First-principles data

HSE06 gives an O vacancy near the interface of SiO2 on 4H-SiC(11-20) (2.0 Å into the amorphous SiO2 from interface 1, at a site bonded to 2 Si) (remark: one site in one model; a metastable level; this method missed its lab check; includes rebonding) an optical charge-transition level from charge +2 to +1, relative to the 4H-SiC VBM of 2.52 eV, a Franck-Condon relaxation energy in charge state +1 after the vertical transition from +2 of 2.46 eV and a ΔQ (+2/+1) of 11.3 amu^½ Å.